Computed values

formula	case	functional	remark	result
chlorine interstitial (Cl_i) in a-In-Ga-Zn-O with In:Ga:Zn = 2:1:1	mean over sites, Fermi level at the conduction band minimum, against ½Cl2	r²SCAN	a learned potential made the glass; not checked against measurements	formation energy (charge -1) -0.88 eV
adsorbed COOH on Al/Sc-terminated Al3Sc(111)	-	optB88-vdW//rev-vdW-DF2	the same calculation in rev-vdW-DF2 missed its lab check	formation energy (against H2O(g), CH4(g) and H2(g)) 1.05 eV
Si(CH3)2 on Cu(111)	-	rev-vdW-DF2	this method missed its lab check	formation energy (against CH4(g), SiH4(g) and H2(g)) 0.18 eV
a-Ga-Zn-O (Ga:Zn = 1:1) containing an F_i defect	at a site where it rests at charge -1 as a fluoride ion, with F bonded to Zn at 1.97 Å, Ga at 2.05 Å, Zn at 2.43 Å, Fermi level at the conduction band minimum, against ½F2	HISS	a learned potential made the glass; not checked against measurements; one site in one model	formation energy (charge -1) -4.22 eV
CH2CN on Ni(111)	-	r2SCAN+rVV10//rev-vdW-DF2	the same calculation in rev-vdW-DF2 missed its lab check	formation energy (against CH4(g), NH3(g) and H2(g)) 2.98 eV
Ni(Me-amd) adsorbed on Ni/Si-terminated NiSi(111)	Me-amd: N,N'-dimethylacetamidinate	r2SCAN+rVV10//rev-vdW-DF2	the same calculation in rev-vdW-DF2 missed its lab check	formation energy (against Ni(s), CH4(g), NH3(g) and H2(g)) 2.32 eV
CH3CHC(ads) on TiSi2(021) (C49 structure, Si termination, a < c < b)	-	r2SCAN+rVV10//rev-vdW-DF2	the same calculation in rev-vdW-DF2 missed its lab check	formation energy (against CH4(g) and H2(g)) 2.92 eV
adsorbed CH2CHCH on Al/Co-terminated CoAl(110)	-	r2SCAN+rVV10//rev-vdW-DF2	the same calculation in rev-vdW-DF2 missed its lab check; the slab's lower magnetic state isn't used	formation energy (against CH4(g) and H2(g)) 2.79 eV
substitutional N at the O site in a-InGaZnO with In:Ga:Zn = 2:2:1	at an O site originally bonded to Ga at 1.93 Å, In at 2.09 Å, Zn at 2.15 Å, In at 2.15 Å, Fermi level at the conduction band minimum, against ½N2 and ½O2	HISS	a learned potential made the glass; not checked against measurements, and a related check on crystals missed; a single hole may be bound too weakly; one site in one model	formation energy (charge 0) 5.03 eV
fluorine interstitial (F_i) in a-In-Ga-Zn-O with In:Ga:Zn = 5:1:6	at a site where it rests at charge -1 as a fluoride ion, with F bonded to Zn at 1.98 Å, In at 2.14 Å, Zn at 2.29 Å, Fermi level at the conduction band minimum, against ½F2	HSE06 (relaxed in HSE06)	a learned potential made the glass; not checked against measurements; one site in one model	formation energy (charge -1) -3.44 eV
Ru(C2H5)Cp(CO) adsorbed on Ru(10-11)	-	RPBE//rev-vdW-DF2	the same calculation in rev-vdW-DF2 missed its lab check; a bond is so stretched that an adsorbate may be little more than its pieces	formation energy (against Ru(s), CH4(g), H2O(g) and H2(g)) 8.88 eV
an O vacancy near the interface of SiO2 on the polar faces of GaN	4.8 Å into the amorphous SiO2 from interface 2, the N face, (000-1), of GaN against SiO2, at a site bonded to 2 Si, Fermi level at the VBM of GaN, against O2 molecules	r²SCAN	one site in one model; a nearby site is lower; a lower state of another sort isn't counted; not checked against measurements	formation energy (charge +2) 4.30 eV
adsorbed Ti(HBr)(NH) on N/Ti-terminated TiN(100)	-	RPBE//rev-vdW-DF2	the same calculation in rev-vdW-DF2 missed its lab check	formation energy (against Ti(s), HBr(g), NH3(g) and H2(g)) 0.85 eV
SiI2N(C(CH3)(NCH3))(CH3) adsorbed on Si-terminated IrSi(011) (axes b < a < c)	-	rev-vdW-DF2	this method missed its lab check; some starts fell apart, so it may be short-lived	formation energy (against CH4(g), NH3(g), SiH4(g), HI(g) and H2(g)) -0.59 eV
SiCl2I adsorbed on Si-terminated ZrSi2(021) (axes c < a < b)	-	RPBE//rev-vdW-DF2	the same calculation in rev-vdW-DF2 missed its lab check	formation energy (against HCl(g), SiH4(g), HI(g) and H2(g)) -2.23 eV
BC on Mo(110)	-	rev-vdW-DF2	this method missed its lab check	formation energy (against BH3(g), CH4(g) and H2(g)) -0.54 eV